When the reaction HBr(g) → Br(surface) + 1/2 H2(g) on Br/Rh(111) with 16.1 Br atoms nm⁻² adsorbed on the originally clean surface (lateral cell area of 0.75 nm²) is calculated with rev-vdW-DF2//r2SCAN+rVV10 (remark: r2SCAN+rVV10 missed its lab check; a rebuilt layer, which a real surface needn't reach; r2SCAN+rVV10's magnetism here may be an artefact), the mean differential reaction energy over the range from zero to this coverage is -0.63 eV.
When the reaction NH3(g) → N(surface) + 3/2 H2(g) on initially bare Si(100), with buckled dimers (p(2×2)), after adsorbing 10.2 N per nm² (1.18 nm² cell) is calculated with RPBE//r2SCAN+rVV10 (remark: r2SCAN+rVV10 missed its lab check on metals; a rebuilt layer, which a real surface needn't reach), the mean differential reaction energy over the range from zero to this coverage is -0.16 eV.
We ran HSE06//r2SCAN+rVV10 on the reaction HF(g) → HF(surface, split or whole) on GaN(0001) with 0.75 ML F (relative to top-layer Ga) and 3.8 HF nm⁻² adsorbed (lateral cell area of 1.05 nm²) (remark: not checked against measurements; a rebuilt layer, which a real surface needn't reach; the polar slab has an unscreened field) and found that its mean differential reaction energy over the range from zero to this coverage is -1.32 eV and its mean differential reaction energy over the coverage step from 1.9 per nm² to this coverage is -1.35 eV.
When the reaction HF(g) → HF(surface, split or whole) on fluorinated m-HfO₂(001), 7.6 bridging F nm⁻², after an uptake of 3.8 HF nm⁻² (lateral cell area of 1.05 nm²) is calculated with HSE06//r2SCAN+rVV10 (remark: not checked against measurements; the starting surface has a lower form), the mean differential reaction energy over the range from zero to this coverage is -1.45 eV and the mean differential reaction energy over the coverage step from 1.9 per nm² to this coverage is -1.40 eV.